GGA-PBEsol predicts that a neutral Mo-site vacancy in intermetallic Mo₆IrPt (space group Pm-3) (cell size N_atoms = 32) has a density of states within about 0.4 eV of the Fermi level of 1.034 states/eV per atom.
LDA predicts that a neutral Sb-on-Ti antisite in TiV5Sb2 (space group P-4m2) (32-atom cell) has a density of states within about 0.4 eV of the Fermi level of 0.984 states/eV per atom.
HSE12 predicts that Ca2Cu7Al3 (space group P2/m) has a density of states within about 0.4 eV of the Fermi level of 0.332 states/eV per atom.
r²SCAN gives Hf₈Ni₄As₃P (space group Cm) a density of states within about 0.4 eV of the Fermi level of 0.580 states/eV per atom and an energy of mixing from Hf2NiP and Hf2NiAs in the P21/m structure of 2.127 meV/atom.
GGA-PBEsol predicts that Pt at the Ag position in intermetallic MgY₂Ag (space group Fm-3m) (sublattice concentration 1/8) has a density of states within about 0.4 eV of the Fermi level of 0.974 states/eV per atom.
GGA-PBEsol gives W at the Sc position in intermetallic ScZr₂Fe (space group Pnma) (with 12.5% tungsten) a density of states within about 0.4 eV of the Fermi level of 1.111 states/eV per atom.
TM predicts that TaWS₂Se₂ (space group P3m1) has a density of states within about 0.4 eV of the Fermi level of 0.358 states/eV per atom.
HSE gives Sc3URe8 (space group P3m1) a density of states within about 0.4 eV of the Fermi level of 0.556 states/eV per atom, a spin polarisation near the Fermi level of -7.61 % and a largest spin moment on one atom of 1.867 μB.
r²SCAN+SOC predicts that Ge at the Al position in intermetallic Co₃PtAl₄ (space group P4/mmm) (sublattice concentration 1/16) has a density of states within about 0.4 eV of the Fermi level of 0.450 states/eV per atom.
GGA-PBEsol gives a neutral Si antisite on the C site (next to 3 Ta and 3 Ti) in TaTi₂C₂Si (space group P-3m1) (cell size N_atoms = 48) a density of states within about 0.4 eV of the Fermi level of 0.273 states/eV per atom.
GGA-PBEsol gives CaC₆ (calcium carbide) (space group P6₃/mmc) a density of states within about 0.4 eV of the Fermi level of 0.198 states/eV per atom.
GGA-PBEsol gives Sb at the Se position (next to 1 Bi and 3 In) in In₂BiSe₄ (indium bismuth selenide) (space group Imma) (sublattice concentration 1/16) a density of states within about 0.4 eV of the Fermi level of 0.218 states/eV per atom.
r²SCAN-L predicts that WInO4 (space group P21/c) has a density of states within about 0.4 eV of the Fermi level of 0.415 states/eV per atom.
r²SCAN gives a neutral Rh vacancy in YRhGa (space group Pnma) (24-atom cell) a density of states within about 0.4 eV of the Fermi level of 0.544 states/eV per atom.
HSE predicts that intermetallic TiRh₂ (space group Pnma) has a density of states within about 0.4 eV of the Fermi level of 0.409 states/eV per atom.
GGA-PBEsol gives neutral interstitial Ca in intermetallic Ca₂Pt₄Zn₃Ga (space group P-4m2) (cell size N_atoms = 30) a density of states within about 0.4 eV of the Fermi level of 0.366 states/eV per atom.
rSCAN gives intermetallic Ti₂Co₃Ni₄Al₅ (space group P4mm) a density of states within about 0.4 eV of the Fermi level of 0.650 states/eV per atom.
AM05 predicts that Hg at the Al position (next to 5 Al and 6 Cu) in η2-AlCu (sublattice concentration 1/15) has a density of states within about 0.4 eV of the Fermi level of 0.201 states/eV per atom.
HSE predicts that S at the Te position in Hf₃Te (hafnium telluride) (space group P1) (sublattice concentration 1/8) has a density of states within about 0.4 eV of the Fermi level of 0.471 states/eV per atom.
GGA-PBEsol gives Mg2Sc6N (space group Fm-3m) a density of states within about 0.4 eV of the Fermi level of 1.128 states/eV per atom.
SG4 gives β-CoAl a density of states within about 0.4 eV of the Fermi level of 0.498 states/eV per atom.
GGA-PBEsol predicts that a neutral Co-site vacancy (8-fold site) in intermetallic CrCo₄Ga₃ (space group P4/mmm) (cell size N_atoms = 32) has a density of states within about 0.4 eV of the Fermi level of 0.726 states/eV per atom, a spin polarisation near the Fermi level of 40.02 %, a net spin moment of the cell of 13.8 μB and a largest spin moment on one atom of 1.422 μB.
LDA gives Li₄MgCdCo₂N₄ (space group Pm) (remark: not the ground state) a density of states within about 0.4 eV of the Fermi level of 0.501 states/eV per atom, a spin polarisation near the Fermi level of -11.48 % and a largest spin moment on one atom of 1.476 μB.
vdW-DF3-opt1 gives intermetallic Ta₆Nb₅ (space group C2/m) a density of states within about 0.4 eV of the Fermi level of 1.375 states/eV per atom.